Calculated properties

CoSi [Pmmn] / DFT (r2SCAN) / density of states within about 0.2 eV of the Fermi level 0.342 states/eV per atom / mean Fermi velocity 4.230 10⁵ m/s / spin polarisation near the Fermi level -21.21 % / largest spin moment on one atom 0.669 μB